When the reaction O-H* + MoO2Cl2 → O-MoO2Cl* + HCl at a full inhibitor layer of pivalic acid (bound by tBuCOOH + OH* → C5H9O2* + H2O; 3.6 per nm²) on amorphous Al2O3 with 7.2 OH per nm² (1.11 nm² cell) is calculated with optB88-vdW//r2SCAN+rVV10 (remark: not checked against measurements; one patch of a glass that a learned potential made; other bonds change too; the slab has a lower form), the reaction energy from the separated reactants to the separated products is 2.17 eV.
We ran RPBE//rev-vdW-DF2 on acac(ads) + N2H4(ads) → Hacac(ads) + NH2NH(ads) on Ni(111) (Hacac: acetylacetone (enol), acac: acetylacetonate) (remark: not checked against measurements) and found that its ΔE of reaction with adsorbates at infinite separation is -0.08 eV.
When the etch step HBr(g) → Br (on 2 Zr) + H (on 1 O) (HBr splitting its H-Br bond, starting over Zr and O) on bare (001)-oriented monoclinic ZrO2 surface (1.07 nm² surface cell) is calculated with HSE06-D3(BJ)//r2SCAN+rVV10 (remark: not checked against measurements; the surface is metastable, as it has a lower form), the product energy relative to the separated reactants is -2.49 eV.
When c-[CH2CHCHCHCHCHCHCH]* + O* → c-[CCHCH2CHCHCHCHCH]* + OH* on Cu(111) is calculated with rev-vdW-DF2 (remark: not checked against measurements), the ΔE of reaction with adsorbates at infinite separation is 0.26 eV.